DFT results

## W_Ga with added H near the a-Al$_{2}$O$_{3}$/a-InGa$_{3}$Zn$_{2}$O$_{8}$ interface, 0.6 angstroms inside the InGa$_{3}$Zn$_{2}$O$_{8}$ (amorphous) from interface 1
DFT-r2SCAN results
remark: one site in one model; includes a wider rearrangement of the stack; an unsure charge correction; the passivant doesn't stay bonded at the defect; its depth differs with its charge; not checked against measurements
binding energy (positive if bound) relative to interstitial H 5.5 Å into the amorphous InGa3Zn2O8 (Fermi level at the VBM of amorphous InGa3Zn2O8): -0.08 eV
binding energy (positive if bound) relative to interstitial H 5.5 Å into the amorphous InGa3Zn2O8 (Fermi level at mid-gap of amorphous InGa3Zn2O8): -0.08 eV
binding energy (positive if bound) relative to interstitial H 5.5 Å into the amorphous InGa3Zn2O8 (Fermi level at the CBM of amorphous InGa3Zn2O8): -0.08 eV